According to RPBE ΔSCF on r2SCAN+rVV10 geometries, a Mg atom (bonded to 10 C) of gaseous bis(ethylcyclopentadienyl)magnesium (Mg(EtCp)2) (in the isolated-molecule limit) (remark: its lab check passed, but lacked some of these elements; its calibration, in a metal, may not carry over) has a Mg 2p3/2 XPS binding energy on the vacuum scale with single-line experimental calibration of 56.22 eV.
According to r2SCAN ΔSCF on r2SCAN+rVV10 geometries, fluorinated MgO(111), with 13.1 bridging F per nm² (remark: its lab check passed, but had no case like this; its calibration, in a metal, may not carry over) has a Mg 2p3/2 core-electron binding energy (CEBE) in the slab interior at ~3 Å depth, referred to vacuum and anchored to one measured line of 55.93 eV.
According to RPBE ΔSCF on r2SCAN+rVV10 geometries, a Mg atom (in C5H5Mg; bonded to 5 C, and to 3 Rh of the surface) of reacted MgCp2 (split into C5H5Mg (on Rh) and C5H5 (on Rh)) on adsorbate-free Rh (111) facet (areal coverage of 1.01 per square nanometer) (remark: its lab check passed, but had no case like this; its calibration, in a metal, may not carry over; other products may be lower) has a Mg 2p3/2 core-level binding energy relative to EF (calibrated against one experimental peak) of 49.50 eV.
According to PBEsol ΔSCF on r2SCAN+rVV10 geometries, a Mg atom (in C5H5Mg; bonded to 5 C, and to 2 O of the surface) of the adsorbed product of the step O-H* + MgCp2 → O-Mg(C5H5)* + CpH on low-cristobalite SiO2 (101) facet terminated by single silanols at 4.9/nm² (areal coverage of 0.61 per square nanometer) (remark: its lab check passed, but had no case like this; its calibration, in a metal, may not carry over; the product may have lower forms) has a binding energy Eb of the magnesium 2p3/2 level with respect to the vacuum level of the surface without adsorbates (calibrated to one measured line) of 56.31 eV.
According to r2SCAN ΔSCF on r2SCAN+rVV10 geometries, a Mg atom (bonded to 6 C, and to 2 O of the surface) of intact adsorbed MgCp2 on Mo(110), with half a layer of O in threefold hollows (2×1) (coverage 0.89 per nm²) (remark: its lab check passed, but had no case like this; partly dissociated, with a bond stretched by over 18%; its calibration, in a metal, may not carry over) has a Mg 2p3/2 core-level binding energy relative to EF (calibrated against one experimental peak) of 50.72 eV.
According to HSE06 ΔSCF on r2SCAN+rVV10 geometries, a Mg atom (bonded to 6 C, and to 2 N of the surface) of intact adsorbed MgCp2 on a-Si3N4 with 4.3 NH2/nm² and 4.3 NH/nm² (areal coverage of 0.86 per square nanometer) (remark: its lab check passed, but had no case like this; one small patch, and a learned potential made the glass; the surface is metastable, as it has a lower form; partly dissociated, with a bond stretched by over 18%; its calibration, in a metal, may not carry over) has a binding energy Eb of the magnesium 2p3/2 level with respect to the vacuum level of the surface without adsorbates (calibrated to one measured line) of 54.27 eV.